Computed values

Formula	Space group	System	Functional	Calculated gap between filled and empty levels [eV]
In4N2PAs	P-42m	Si substituting for P, 1 in 4	HSE06 hybrid DFT	0.000
Ga6AlAs7	Imm2	Ge_{As} center (site 2 of 4), substitution level 1/14	vdW-DF2	0.000